Zn0.3125Cd0.6875Se/Cd0.375Mg0.625S0.875Se0.125 heterostructure, (001) orientation, at the in-plane lattice constant of InP; HSE06 with spin–orbit coupling; conduction-band offset (Cd0.375Mg0.625S0.875Se0.125 minus Zn0.3125Cd0.6875Se): 0.659 eV; valence-band offset (Zn0.3125Cd0.6875Se minus Cd0.375Mg0.625S0.875Se0.125): 0.866 eV; calculated E_g(Zn0.3125Cd0.6875Se): 1.56 eV; calculated E_g(Cd0.375Mg0.625S0.875Se0.125): 3.08 eV
SrMg2Sb2 (0001)/SrSi6N8 (010) heterostructure; r2SCAN+rVV10 with HSE06 band edges; valence-band offset (SrMg2Sb2 minus SrSi6N8): 1.42 eV; conduction-band offset (SrMg2Sb2 minus SrSi6N8): -1.73 eV
NbAs (001)/cubic ZnS (100) interface; r2SCAN+rVV10 with HSE06 band edges (remark: this method failed a lab check: a barrier's change between two metals on one substrate); E_c − E_F at the interface: 1.93 eV; E_F − E_v at the interface: 1.47 eV
DyScRu4Si2C2 in Amm2, #38; r2SCAN; theoretical density: 7.92 g/cm³; formation energy ΔE_cp relative to the most competing phases: 23 meV/atom; total DOS at the Fermi energy: 0.46 per eV per atom
MgGeN2 (010)/Bi2GeO5 (100) heterostructure; r2SCAN+rVV10 with HSE06 band edges; valence-band offset (MgGeN2 minus Bi2GeO5): 0.610 eV; conduction-band offset (MgGeN2 minus Bi2GeO5): 1.24 eV
Pm-3m TbHg(100) on Fm-3m BaO(100); r2SCAN+rVV10 (remark: this method failed a lab check: work of separation); work of separation per unit area: 1.05 J m-2
NaF (100) on top of CdO (100); r2SCAN+rVV10; work of separation per unit area: 1.16 J m-2; d_min (film–substrate): 2.33 Å; interface dipole potential: -0.805 eV
Ca (111) on top of Ni3Sn4 (20-1); r2SCAN+rVV10; work of separation per unit area: 2.30 J m-2; d_min (film–substrate): 2.69 Å; ΔΦ (Ca relative to Ni3Sn4): -1.40 eV
Pt (110) on top of TlBr (110); r2SCAN+rVV10 (remark: this method failed a lab check: work of separation); work of separation per unit area: 1.50 J m-2
Ir (001)/BeAl2O4 (100) (olivine structure) interface; r2SCAN+rVV10 with HSE06 band edges; E_c − E_F at the interface: 5.26 eV
Mn4Fe8AlB4 in P-4m2, #115; r2SCAN; formation energy per atom: -0.23 eV/atom
Ca2PbTiO6 in P21/c, #14; r2SCAN; shear modulus G: 81 GPa; Young's modulus of elasticity: 208 GPa
Ni3Se2 (01-12) on top of c-BN (110); r2SCAN+rVV10 (remark: this method failed a lab check: work of separation); work of separation per unit area: 0.247 J m-2
P63mc AlN(10-10) on Pnnm OsSb2(101), fit 2; r2SCAN+rVV10 with HSE06 band edges; valence-band offset (AlN minus OsSb2): -2.00 eV; conduction-band offset (AlN minus OsSb2): 2.76 eV
TaB2 (0001) on top of WB2 (0001), lattice match 2; r2SCAN+rVV10; work of separation per unit area: 6.50 J m-2; d_min (film–substrate): 2.35 Å; ΔΦ (TaB2 relative to WB2): 1.53 eV
TaS2 (0001) on top of V2AlC (0001); r2SCAN+rVV10; work of separation per unit area: 3.16 J m-2; d_min (film–substrate): 2.25 Å; ΔΦ (TaS2 relative to V2AlC): 1.22 eV